DFT results

Crystal; Symmetry; System; Theory; Mean atomic volume [Å3/atom]
MoFeNi2 intermetallic; Pmmm; +1% biaxial strain in the (001) plane; DFT (PBEsol); 11.9